{"compound": "zinc-blende CdTe", "system": "point defect Zr_Cd, in the q = +2 charge state", "method": "r2SCAN", "q_Bader(Te) averaged over 4 atoms 2.8 Å from the defect center [e]": -0.77, "q_Bader(Cd) averaged over 12 atoms 4.7 Å from the defect center [e]": 0.60}